- Zn<sub>4</sub>WO<sub>7</sub> (space group F-43m), -2% biaxial strain in the (111) plane: DFT-PBE (remark: doubtful: it includes the strain energy of another functional's geometry) energy relative to the unstrained cell 28.08 meV/atom
- zincochromite (zinc chromite), -1.2% biaxial strain in the (001) plane: DFT-PBEsol (remark: not the ground state) density 5.478 g/cm³, mean distance to the nearest neighbour 1.964 Å, shortest distance from Zn to its first shell of neighbours 1.960 Å, longest distance from Zn to its first shell of neighbours 1.960 Å, strain normal to the (001) plane 1.345 % [measured: unstrained ZnCr2O4 (spinel, Fd-3m): density 5.3 g/cm³]
- Ga2AlAs3 (space group Imm2), +2% biaxial strain in the (001) plane, other dimensions held: PBEsol+D3(BJ) calculated smallest direct gap 0.712 eV
- KBiTi2O6 (space group Amm2): DFT-HSE06 calculated smallest direct gap 4.358 eV [measured: K0.5Bi0.5TiO3 (alloy, P4mm): optical gap 3.01 eV (ceramic, direct, UV-visible)]
- MgZnSe<sub>2</sub> (space group P3m1), +1.6% biaxial strain in the (0001) plane, other dimensions held: LDA (VWN) calculated smallest direct gap 1.342 eV
- silver(I) selenide (space group I4/mmm): SevenNet-0 (machine-learned potential) (remark: doubtful) bulk modulus 54 GPa
- InAu<sub>3</sub>O<sub>2</sub> (space group R-3m): PBE+U calculated band gap 0.00 eV
- Nb4MnC2S4 (space group P2/m): DFT (LDA) density of states within about 0.4 eV of the Fermi level 0.466 states/eV per atom, spin polarisation near the Fermi level -12.59 %, largest spin moment on one atom 1.401 μB
- Pd<sub>2</sub>Co<sub>3</sub> (space group R-3m): MACE-MPA-0 (machine-learned potential) (remark: without LO-TO splitting) top optical phonon 246 cm⁻¹
- indium monotelluride (space group P6<sub>3</sub>/mmc), on the lattice of InSe: PBE+D3(BJ) (remark: doubtful) elastic constant C44 14.94 GPa, Poisson's ratio (Hill average) 0.354
- MnFeAlAs (space group P2<sub>1</sub>): PET-OMat-S (machine-learned potential) shear modulus (Hill average) 68.94 GPa, Young's modulus (Hill average) 172.8 GPa
- zincblende gallium(III) phosphide (space group F-43m): GW (G0W0@PBE) calculated band gap 2.24 eV [measured: band gap 2.25 eV (p-type)]
- Y<sub>2</sub>FeAlO<sub>6</sub> (space group P4/mmm): PET-OMat-S (machine-learned potential) volume 10.5 Å³ per atom
- Ga<sub>6</sub>Se<sub>7</sub> (space group P2<sub>1</sub>/m), at 2 GPa: DFT-PBEsol volume 20.4 Å³ per atom
- Hg<sub>4</sub>ZnSeTe<sub>4</sub> (space group R3m): DFT-PBEsol volume 32.2 Å³ per atom
- NaLiSb<sub>2</sub>Se<sub>4</sub> (space group Pmm2): DFT-r2SCAN (remark: doubtful) mean electron mass 0.06 electron masses